Rh5Zr4Mg in P4/mmm was studied in r²SCAN, where its spectral position of the reflectivity minimum equals 480 nm and its reflectance R(λ_dip) equals 37 %. Mo3WVTa in P2_1/m was studied in r²SCAN, where its EFG tensor eigenvalue V_zz for Ta equals -4.46 ×10²¹ V/m², its (V_xx − V_yy)/V_zz at the Ta site equals 0.59, its magnitude of C_Q(Ta) equals 342 MHz, its highest nuclear quadrupole resonance frequency of tantalum equals 70.6 MHz, its EFG tensor eigenvalue V_zz for V equals 0.58 ×10²¹ V/m² and its (V_xx − V_yy)/V_zz at the V site equals 0.55. Within r²SCAN, Au12Pd6Mn in R-3 is found to have an EFG tensor eigenvalue V_zz for Mn of 1.50 ×10²¹ V/m², a (V_xx − V_yy)/V_zz at the Mn site of 0.00, a magnitude of C_Q(Mn) of 12.0 MHz, a highest nuclear quadrupole resonance frequency of manganese of 3.59 MHz, an EFG tensor eigenvalue V_zz for Pd of 2.69 ×10²¹ V/m² and a (V_xx − V_yy)/V_zz at the Pd site of 0.36. Sr(O2)Br2 in C2/m was studied in r²SCAN+rVV10, where its average volume per atom equals 30 Å³/atom.